compound, symmetry, system, method, remark, result
IrIn2, C2/m, "biaxially strained by +4.5% in the (001) plane, cell otherwise fixed", PBEsol, -, electronic density of states near the Fermi level (within about 0.2 eV) 0.501 states/eV per atom; elastic strain energy 53.61 meV/atom; average in-plane stress (σxx + σyy)/2 (tensile > 0) 8.293 GPa
HfGe2, P6222, on the lattice of TaGe2, WC, -, electronic density of states near the Fermi level (within about 0.2 eV) 0.353 states/eV per atom
Mg3Au2Ag, P4/mmm, on the lattice of Mg3Ir2Ag, AM05, -, electronic density of states near the Fermi level (within about 0.2 eV) 0.250 states/eV per atom
Ca2HfZrSb4, P2/m, -, LAK, -, electronic density of states near the Fermi level (within about 0.2 eV) 0.176 states/eV per atom
BaCu2BP, I4mm, at the lattice parameters of BaIr2BP, PBEsol, -, electronic density of states near the Fermi level (within about 0.2 eV) 0.450 states/eV per atom; ħω_p (directional average) 4.063 eV; free-carrier plasma energy in the ab plane 4.628 eV; unscreened plasma frequency along c 2.585 eV; orientationally averaged ρλ figure of merit 15.91 10⁻¹⁶ Ω m²; basal-plane ρλ 12.53 10⁻¹⁶ Ω m²
ScZrV2Sb2, I4mm, -, LDA, -, electronic density of states near the Fermi level (within about 0.2 eV) 0.508 states/eV per atom
ScCuSn, P63mc, -, PBEsol, -, electronic density of states near the Fermi level (within about 0.2 eV) 0.201 states/eV per atom
Cd4Pt2InAl, P-6m2, -, LDA, -, electronic density of states near the Fermi level (within about 0.2 eV) 0.208 states/eV per atom
LuRu2P2, I4/mmm, -, BLYP+U, -, electronic density of states near the Fermi level (within about 0.2 eV) 0.400 states/eV per atom
PdSn4, Ccce, at the lattice parameters of AuSn4, PBEsol, -, electronic density of states near the Fermi level (within about 0.2 eV) 0.340 states/eV per atom
YZrB4, P6/mmm, -, HSE12, -, electronic density of states near the Fermi level (within about 0.2 eV) 0.180 states/eV per atom; shear modulus (VRH average) 220.2 GPa; E_Hill 490.1 GPa; elastic stiffness coefficient c11 521.6 GPa; elastic stiffness coefficient c12 37.59 GPa; elastic stiffness coefficient c13 88.93 GPa
CaCuF6, R-3, under biaxial strain of -1.6% in the (0001) plane, r2SCAN, "doubtful: the average over energy may be far from the value at the Fermi level itself, and can even change the other way", electronic density of states near the Fermi level (within about 0.2 eV) 0.630 states/eV per atom